bare Co(0001), surface Co atom (bonded to 9 Co, and to C and Co of the adsorbate; level with the adsorbate-free surface's top heavy atom; one of 2 alike) beside intact adsorbed CoCp(CO)2, coverage 1.19 per nm² by r2SCAN+rVV10 -> d_min(Co–Co) 2.41 Å, Co-Co bond length (max) 2.57 Å, surface–adsorbate Co–C bond length 2.02 Å, Co–Co bond length to the adsorbate 2.49 Å